{"formula": "Pb2SnSiCl12", "sg": "C2", "xc": "optB88-vdW", "average volume per atom [Å³ per atom]": 29.6}
{"formula": "CSi3", "sg": "R-3", "xc": "RPBE", "remark": "doubtful: the cells may differ in a second way, such as a distortion that only some of them made, so their differences needn't come from the stated change", "average volume per atom [Å³ per atom]": 13.8}